DFT results

According to r²SCAN, an O atom (bonded to 1 In and 3 Zn; 2.61 Å from the defect) at an O vacancy holding two H (charge +2; as one H on metal and a hydroxyl; the missing O was bonded to 2 In, 1 Ga and 1 Zn; nearest metals Ga at 1.9 Å, Zn at 2.1 Å, In at 2.3 Å, In at 2.5 Å and Zn at 3.3 Å) in a-InGaZnO$_4$ (cooling rate 3 K/ps) (remark: not checked against measurements; a learned potential made the glass; without the cell's charged background, about 0.2 eV higher per unit of positive charge; with the core hole its sign may differ) has an O 1s XPS binding energy shift (initial-state approximation) referenced to the mean of all O sites in the defect-free film of -0.23 eV and a ΔE$_B$(O 1s, initial state) with respect to the same site in the defect-free cell of 0.15 eV.

According to scalar-relativistic PBE0, an isolated pair of neutral Cu and As atoms (lowest electronic state found, relative to the separate atoms) (remark: not checked against measurements) has an energy relative to the separated atoms at R = 1.2 Å of 36.38 eV, an energy relative to the separated atoms at R = 1.3 Å of 22.05 eV, an energy relative to the separated atoms at R = 1.4 Å of 13.02 eV, an energy relative to the separated atoms at R = 1.5 Å of 7.252 eV, an energy relative to the separated atoms at R = 1.6 Å of 3.548 eV and an energy relative to the separated atoms at R = 1.8 Å of -0.294 eV.

According to binary-encounter-Bethe (BEB) theory on Hartree-Fock orbitals with an ωB97M-V threshold, gaseous Pt(acac)2 (name: bis(acetylacetonato)platinum) (remark: not checked against measurements; Hartree-Fock's electronic state may differ from DFT's) has a maximum total electron-impact ionization cross section of 33.3 Å² and a position of the maximum in the electron ionisation cross-section of 83 eV.

According to PBE0-D3(BJ)/SMD//B3LYP-D4, the cleavage of the Si–N bond of the silicon nitride cluster model Si(NH$_2$)$_2$F-NHSiH$_3$ by HF in aqueous solution (associative attack at 1 molar etchant, with 6 more water molecules included explicitly) (remark: this method missed its lab check; the change with temperature is unreliable; probably overstates the barrier, as another protonated group would leave first; ωB97M-V's Si-N barriers are far below those from measured etch rates) has a log10(k$_{Eyring}$/s⁻¹) per bond at 80 °C with 1 mol/L etchant of 4.3.

At the r²SCAN+rVV10 with PBEsol's Born charges and ε∞ level, perovskite SrTiO3 with 1 Ba for Sr in 4 formula units ((111) film at +2% biaxial strain, space group Pm, pseudocubic axes a ≤ b ≤ c, single domain at 0 K and fixed strain) (remark: this method missed its lab check; for one orientation of the dopants; the cell is polar, so this may be a frozen ferroelectric's response; omits the quantum motion that keeps real SrTiO3 non-polar) shows an average static permittivity ⟨ε$_s$⟩ of 79.0, a static relative permittivity along the film normal of 68.6, a static dielectric tensor component ε$_{aa}$ of 61.3, a static permittivity ε$_b$ of 87.9 and an ε$_c$(0) of 87.9.

At the LAK on r²SCAN geometries level, an In atom (bonded to 6 O; 3.46 Å from the defect) at interstitial H (charge +1; as a hydroxyl; nearest metals In at 2.6 Å, In at 2.6 Å, In at 2.6 Å, In at 3.1 Å and In at 3.5 Å) in In$_2$O$_3$ (amorphous) (remark: such values missed their lab check, which had only other elements; a learned potential made the glass) shows a ¹¹⁵In C_Q of -201 MHz.

At the r²SCAN+rVV10 level, wurtzite AlN co-doped with Mg (8.33% of cation sites) and V (4.17% of cation sites) (fully relaxed, single Al$_{42}$Mg$_4$V$_2$N$_{48}$ SQS, single domain) shows a clamped-ion piezoelectric coefficient e33 of -0.48 C m⁻², an internal-strain contribution to the piezoelectric constant e33 of 2.04 C m⁻² and a frozen-ion elastic constant C33 of 445 GPa.

At the PBE0-D3(BJ)//ωB97X-D3(BJ) level, the appearance of H⁺ from gaseous CHFClBr under electron impact (co-products: CFClBr + 2 e⁻) shows a thermochemical threshold at 0 K of 17.56 eV.